A pair made of a phosphorus-on-indium antisite defect and a magnesium-on-indium substitution in zinc-blende InP in F4̄3m, no. 216 (C1 geometry, q = 0) was studied in DFT-r2SCAN (remark: further local modes may be missing), where its average distance between the defect P atom and 3 neighboring P atoms (64-site supercell, single k-point) equals 2.329 angstrom, its Mg–P separation averaged over 3 neighbours of the defect's magnesium atom (64-site supercell, single-k-point sampling) equals 2.521 angstrom and its net integrated spin magnetization equals 1 Bohr magnetons.